{"formula": "hexagonal ditantalum nitride", "sg": "P-31m", "observed": "a = 5.285, c = 4.919 Å (β); Ta2N (hexagonal): density 15.8 g/cm³", "xc": "PBEsol", "density [g/cm³]": 15.90, "mean distance to the nearest neighbour [Å]": 2.137, "lattice constant a [Å]": 5.260, "lattice constant c [Å]": 4.916, "mean distance from the Ta site to its 3 nearest neighbours [Å]": 2.144}